[r2SCAN meta-GGA] Ba5Eu8Zn4O21 [#87]: elastic constant (C16) = 3.2 GPa